DFT results

At the DFT-r2SCAN level, AlN (space group P6_3mc) doped with 6.7×10²⁰ cm⁻³ of Se replacing 1.39% of the N atoms (dopants neutral and periodically arranged, cell fixed at undoped r2SCAN, Wyckoff site symmetry m, no SOC) (remark: not checked against measurements) shows a dopant scattering potential for electrons (rms matrix element times cell volume, between states 0.42 Å⁻¹ apart and 0.50 eV from the band edge) of 100 eV Å³.
At the TASK on r²SCAN geometries level, Pmc21 MgZnO2 doped with 1.3×10^21 cm^-3 F on O sites (3.12% substitution) (ordered alloy, periodic array of neutral dopants, site beside 2 Mg and 2 Zn, at the undoped r2SCAN lattice, site symmetry m, no spin-orbit coupling) (remark: not checked against measurements; another form is close in energy, and other methods may prefer it) shows a dopant scattering potential for electrons (rms matrix element times cell volume, between states 0.74 Å⁻¹ apart and 1.26 eV from the band edge) of 39 eV Å³.
At the LAK on r²SCAN geometries level, O-substituted AlAs (F-43m, 1.56% O occupancy on the As site, 3.4×10²⁰ cm⁻³) (non-SOC calculation, ordered array of charge-neutral dopants, undoped r2SCAN cell parameters, dopant point group 3m) (remark: not checked against measurements) shows a dopant scattering potential for electrons (rms matrix element times cell volume, between states 1.11 Å⁻¹ apart and 0.00 eV from the band edge) of 86 eV Å³.
At the DFT-r2SCAN level, Lu-substituted beta-Ga2O3 (C2/m, Ga-site fraction 1.67%, dopant concentration 6.3×10²⁰ cm⁻³) (uncharged dopants in a regular array, each next to 6 oxygen atoms, r2SCAN lattice as before doping, SOC ignored) (remark: not checked against measurements) shows a dopant scattering potential for electrons (rms matrix element times cell volume, between states 0.56 Å⁻¹ apart and 0.92 eV from the band edge) of 25 eV Å³.
At the DFT-r2SCAN level, Mn-substituted InGaZnO4 (R3m, 11.1% of the In sublattice, 1.4×10²¹ cm⁻³) (crystal with separate Ga and Zn layers, neutral dopants in a periodic supercell, undoped r2SCAN lattice parameters, without SOC) (remark: not checked against measurements) shows a dopant scattering potential for electrons (rms matrix element times cell volume, between states 0.73 Å⁻¹ apart and 1.51 eV from the band edge) of 28 eV Å³.
According to DFT-r2SCAN, β-Ga2O3 (C2/m) with Bi on 1.67% of the Ga sites (6.3×10²⁰ cm⁻³) (periodic array of neutral dopants, site beside 6 O, at the undoped r2SCAN lattice, no spin-orbit coupling) (remark: not checked against measurements) has a dopant scattering potential for electrons (rms matrix element times cell volume, between states 0.56 Å⁻¹ apart and 0.92 eV from the band edge) of 110 eV Å³.
According to TASK on r²SCAN geometries, ZnO:V (P6₃mc) with [V] = 5.9×10²⁰ cm⁻³ (1.39% of Zn sites) (periodic neutral impurities, r2SCAN lattice of the undoped host, spin-orbit coupling neglected) (remark: not checked against measurements) has a dopant scattering potential for electrons (rms matrix element times cell volume, between states 0.40 Å⁻¹ apart and 0.54 eV from the band edge) of 17 eV Å³.
According to TASK on r²SCAN geometries, CdTe (F-43m) with I on 6.25% of the Te sites (9.0×10²⁰ cm⁻³) (periodic array of neutral dopants, at the undoped r2SCAN+rVV10 lattice, no spin-orbit coupling) (remark: not checked against measurements) has a dopant scattering potential for electrons (rms matrix element times cell volume, between states 0.96 Å⁻¹ apart and 1.06 eV from the band edge) of 10 eV Å³.
At the LAK on r²SCAN geometries level, Sc-substituted InSb (F-43m, 3.12% Sc occupancy on the In site, 4.5×10²⁰ cm⁻³) (non-SOC calculation, ordered array of charge-neutral dopants, undoped r2SCAN+rVV10 cell parameters) (remark: not checked against measurements) shows a dopant scattering potential for electrons (rms matrix element times cell volume, between states 0.83 Å⁻¹ apart and 0.74 eV from the band edge) of 130 eV Å³.
According to LAK on r²SCAN geometries, Fd-3m diamond doped to a level of 5.5×10²¹/cm³ by replacing 3.12% of its C with Sn (periodic neutral impurities, r2SCAN lattice of the undoped host, spin-orbit coupling neglected) (remark: not checked against measurements) has a dopant scattering potential for electrons (rms matrix element times cell volume, between states 1.25 Å⁻¹ apart and 0.34 eV from the band edge) of 37 eV Å³.
According to TASK on r²SCAN geometries, Se-substituted AlP (F-43m, 3.12% Se occupancy on the P site, 7.6×10²⁰ cm⁻³) (periodic neutral impurities, r2SCAN lattice of the undoped host, spin-orbit coupling neglected) (remark: not checked against measurements) has a dopant scattering potential for electrons (rms matrix element times cell volume, between states 1.15 Å⁻¹ apart and 0.00 eV from the band edge) of 85 eV Å³.
According to DFT-r2SCAN, In2O3:F (Ia-3, [F] = 4.8×10²⁰ cm⁻³, 1.04% of O sites) (periodic neutral impurities, r2SCAN lattice of the undoped host, spin-orbit coupling neglected) (remark: not checked against measurements) has a dopant scattering potential for electrons (rms matrix element times cell volume, between states 0.54 Å⁻¹ apart and 0.99 eV from the band edge) of 42 eV Å³.
At the LAK on r²SCAN geometries level, Pmc21 MgZnO2 doped with 1.3×10^21 cm^-3 Ce on Mg sites (6.25% substitution) (ordered alloy, periodic dopants in charge state q = 0, undoped lattice parameters from r2SCAN, w/o SOC) (remark: not checked against measurements) shows a dopant scattering potential for electrons (rms matrix element times cell volume, between states 0.74 Å⁻¹ apart and 1.26 eV from the band edge) of 54 eV Å³.
At the DFT-r2SCAN level, S-substituted InGaZnO4 (R3m, 2.78% of the O sublattice, 1.4×10²¹ cm⁻³) (layered host with Ga and Zn in separate planes, neutral periodic dopants, site surrounded by 1 Ga and 3 Zn, undoped r2SCAN lattice kept, Wyckoff site symmetry m, no SOC) (remark: not checked against measurements; another form is close in energy, and other methods may prefer it) shows a dopant scattering potential for electrons (rms matrix element times cell volume, between states 0.73 Å⁻¹ apart and 1.51 eV from the band edge) of 19 eV Å³.
At the TASK on r²SCAN geometries level, BN in the cubic F-43m structure with 1.56% of the N atoms replaced by S (1.3×10²¹ cm⁻³) (periodic neutral impurities, r2SCAN lattice of the undoped host, spin-orbit coupling neglected) (remark: not checked against measurements) shows a dopant scattering potential for electrons (rms matrix element times cell volume, between states 1.74 Å⁻¹ apart and 0.00 eV from the band edge) of 10 eV Å³.
At the r²SCAN on r²SCAN+rVV10 geometries level, 2H-MoTe2 (P63/mmc) with Br on 2.08% of the Te sites (5.4×10²⁰ cm⁻³) (bulk layered crystal, periodic array of neutral dopants, at the undoped r2SCAN+rVV10 lattice, site symmetry m, no spin-orbit coupling) (remark: not checked against measurements; another form is close in energy, and other methods may prefer it) shows a dopant scattering potential for electrons (rms matrix element times cell volume, between states 0.59 Å⁻¹ apart and 0.02 eV from the band edge) of 37 eV Å³.
According to HSE06 on r²SCAN geometries, BAs (F-43m) with Si on 1.56% of the B sites (5.7×10²⁰ cm⁻³) (periodic array of neutral dopants, at the undoped r2SCAN lattice, no spin-orbit coupling) (remark: not checked against measurements) has a dopant scattering potential for electrons (rms matrix element times cell volume, between states 0.66 Å⁻¹ apart and 0.01 eV from the band edge) of 29 eV Å³.
At the DFT-r2SCAN level, cubic SrTiO3 (Pm-3m) with Nb on 6.25% of the Ti sites (1.0×10²¹ cm⁻³) (periodic array of neutral dopants, at the undoped r2SCAN lattice, no spin-orbit coupling) (remark: not checked against measurements; forms that distort the whole host were lower) shows a dopant scattering potential for electrons (rms matrix element times cell volume, between states 0.80 Å⁻¹ apart and 0.09 eV from the band edge) of 23 eV Å³.
At the TASK on r²SCAN geometries level, Sb-substituted InP (F-43m, 1.56% Sb occupancy on the P site, 3.1×10²⁰ cm⁻³) (non-SOC calculation, ordered array of charge-neutral dopants, undoped r2SCAN+rVV10 cell parameters) (remark: not checked against measurements) shows a dopant scattering potential for electrons (rms matrix element times cell volume, between states 0.93 Å⁻¹ apart and 0.88 eV from the band edge) of 52 eV Å³.
According to HSE06 on r²SCAN geometries, Fd-3m diamond doped to a level of 1.4×10²¹/cm³ by replacing 0.781% of its C with Sn (periodic neutral impurities, r2SCAN lattice of the undoped host, spin-orbit coupling neglected) (remark: not checked against measurements) has a dopant scattering potential for electrons (rms matrix element times cell volume, between states 0.88 Å⁻¹ apart and 0.00 eV from the band edge) of 15 eV Å³.
According to LAK on r²SCAN geometries, B-substituted InP (F-43m, 3.12% B occupancy on the In site, 6.1×10²⁰ cm⁻³) (non-SOC calculation, ordered array of charge-neutral dopants, undoped r2SCAN+rVV10 cell parameters) (remark: not checked against measurements) has a dopant scattering potential for electrons (rms matrix element times cell volume, between states 0.93 Å⁻¹ apart and 0.90 eV from the band edge) of 290 eV Å³.
At the LAK on r²SCAN geometries level, cubic SrTiO3:Cl (Pm-3m) with Cl_O on 1.23% of O sites, 6.2×10²⁰ cm⁻³ (periodic neutral impurities, r2SCAN lattice of the undoped host, spin-orbit coupling neglected) (remark: not checked against measurements; forms that distort the whole host were lower) shows a dopant scattering potential for electrons (rms matrix element times cell volume, between states 0.54 Å⁻¹ apart and 0.04 eV from the band edge) of 12 eV Å³.
At the DFT-r2SCAN level, AlP (F-43m) with Te on 6.25% of the P sites (1.5×10²¹ cm⁻³) (periodic array of neutral dopants, at the undoped r2SCAN lattice, no spin-orbit coupling) (remark: not checked against measurements) shows a dopant scattering potential for electrons (rms matrix element times cell volume, between states 1.15 Å⁻¹ apart and 0.00 eV from the band edge) of 90 eV Å³.
At the LAK on r²SCAN geometries level, Pmc21 MgZnO2 doped with 2.6×10^21 cm^-3 Al on Zn sites (12.5% substitution) (ordered alloy, periodic dopants in charge state q = 0, undoped lattice parameters from r2SCAN, w/o SOC) (remark: not checked against measurements) shows a dopant scattering potential for electrons (rms matrix element times cell volume, between states 0.96 Å⁻¹ apart and 1.88 eV from the band edge) of 21 eV Å³.
At the LAK on r²SCAN geometries level, cubic ZnS:Al (F-43m) with Al_Zn on 3.12% of Zn sites, 8.0×10²⁰ cm⁻³ (periodic neutral impurities, r2SCAN lattice of the undoped host, spin-orbit coupling neglected) (remark: not checked against measurements) shows a dopant scattering potential for electrons (rms matrix element times cell volume, between states 0.58 Å⁻¹ apart and 1.17 eV from the band edge) of 17 eV Å³.
At the LAK on r²SCAN geometries level, Zn2SnO4 (P4122) with Si on 12.5% of the Sn sites (1.5×10²¹ cm⁻³) (periodic array of neutral dopants, at the undoped r2SCAN lattice, no spin-orbit coupling) (remark: not checked against measurements) shows a dopant scattering potential for electrons (rms matrix element times cell volume, between states 0.81 Å⁻¹ apart and 1.69 eV from the band edge) of 38 eV Å³.